We ran r2SCAN+rVV10 on tetragonal P42/nmc ZrO<sub>2</sub> with Gd and Nb substituting 3.12% and 3.12% of the cations, respectively (0 GPa, Zr<sub>30</sub>GdNbO<sub>64</sub> quasirandom supercell, single configuration) and found that its mean Born effective charge of Gd is 4.08 e, its mean Born effective charge of Zr is 5.46 e, its mean Born effective charge of Nb is 6.06 e and its mean Born effective charge of O is -2.72 e.

We ran r2SCAN+rVV10 on polar Pca2₁ Hf<sub>0.5</sub>Zr<sub>0.5</sub>O<sub>2</sub> containing Gd on 6.25% of cation sites together with compensating O-site vacancies on 1.56% of O sites ((001) film, -2% biaxial strain, one Hf<sub>15</sub>Zr<sub>15</sub>Gd<sub>2</sub>O<sub>63</sub> SQS) and found that its mean Born effective charge of Gd is 4.07 e, its mean Born effective charge of Hf is 5.22 e, its mean Born effective charge of Zr is 5.30 e and its mean Born effective charge of O is -2.64 e.

We ran r2SCAN+rVV10 on 6.25 cat.% Gd + 3.12 cat.% Ce co-doped tetragonal ZrO<sub>2</sub> (P42/nmc) with compensating O vacancies on 1.56% of O sites (0 GPa, Zr<sub>29</sub>Gd<sub>2</sub>CeO<sub>63</sub> quasirandom supercell, single configuration) and found that its mean Born effective charge of Gd is 4.08 e, its mean Born effective charge of Zr is 5.43 e, its mean Born effective charge of Ce is 5.36 e and its mean Born effective charge of O is -2.71 e.

When HfO<sub>2</sub>:(Gd,Nb) in the polar Pca2₁ phase, on 3.12% and 3.12% of cation sites respectively (0 GPa, Hf<sub>30</sub>GdNbO<sub>64</sub> quasirandom supercell, single configuration) is calculated with r2SCAN+rVV10, the mean Born effective charge of Gd is 4.06 e, the mean Born effective charge of Hf is 5.22 e, the mean Born effective charge of Nb is 6.15 e and the mean Born effective charge of O is -2.61 e.

When monoclinic (P21/c) HfO2 with Gd on 6.25% of the cation sites and compensating vacancies on 1.56% of the O sites (clamped to the polar phase's (111) plane at +1% biaxial strain, in its own lowest orientation, one quasi-random Hf30Gd2O63 cell) is calculated with r2SCAN+rVV10 (remark: the monoclinic phase is strongly distorted), the mean Born effective charge of Gd is 3.97 e, the mean Born effective charge of Hf is 5.18 e and the mean Born effective charge of O is -2.59 e.

When monoclinic (P21/c) Hf<sub>0.5</sub>Zr<sub>0.5</sub>O<sub>2</sub> where Gd and Ti occupy 12.5% and 6.25% of the cation sites and compensating vacancies occupy 3.12% of the O sites (0 GPa, Hf<sub>13</sub>Zr<sub>13</sub>Gd<sub>4</sub>Ti<sub>2</sub>O<sub>62</sub> quasirandom supercell, single configuration) is calculated with r2SCAN+rVV10, the mean Born effective charge of Gd is 4.04 e, the mean Born effective charge of Hf is 5.13 e, the mean Born effective charge of Zr is 5.21 e, the mean Born effective charge of Ti is 4.86 e and the mean Born effective charge of O is -2.59 e.